First-principles data

O vacancy near the interface of SiO2 on polar GaN surfaces, 6.1 Å into the amorphous SiO2 from interface 1, the Ga face, (0001), of GaN against SiO2, total charge +1, reaction: Si-H-Si → Si-Si + H on a nearby anion by HSE06 + transition-state theory with a kT/h prefactor (remark: one path at one site in one model; more than one step, with one saddle converged; the products have a lower arrangement; not checked against measurements) -> log10(k_rev/s⁻¹) with zero-point energy correction at 125 °C 5.6, log10(k_rev/s⁻¹) with zero-point energy correction at 400 °C 8.8
N dangling bond (backed by two Si) near the interface of Si3N4 on Si(001), 3.0 Å into the amorphous Si3N4 from interface 1, total charge 0, reaction: N-H + H′2 → N-H′ + HH′ by r²SCAN+rVV10 + transition-state theory with a kT/h prefactor (remark: one path at one site in one model; the products have a lower arrangement; not checked against measurements) -> log10(k_rev/s⁻¹) with zero-point energy correction at 125 °C -6.6, log10(k_rev/s⁻¹) with zero-point energy correction at 400 °C 1.6
V_O near the a-SiO2/β-Ga2O3(-201) interface, 1.7 Å into the β-Ga2O3 from interface 1, total charge 0, reaction: the O vacancy + H2 → 2 H on its cations by r²SCAN+rVV10 + transition-state theory with a kT/h prefactor (remark: one path at one site in one model; not checked against measurements) -> log10(k_rev/s⁻¹) with zero-point energy correction at 125 °C -11.4, log10(k_rev/s⁻¹) with zero-point energy correction at 400 °C -1.2
a Si dangling bond (backed by one Ge, one O and one Si) near the interface of HfO2/SiO2 on Si0.5Ge0.5(001) strained to Si, 0.4 Å into the Si0.5Ge0.5 from interface 4, the lower (001) face of Si0.5Ge0.5 against SiO2, total charge 0, reaction: Si• + H2O → Si-OH + H by LC-ωPBE + transition-state theory with a kT/h prefactor (remark: one path at one site in one model; the released atom ends up bonded, not free; not checked against measurements) -> log10(k_rev/s⁻¹) with zero-point energy correction at 125 °C -9.2, log10(k_rev/s⁻¹) with zero-point energy correction at 400 °C 0.1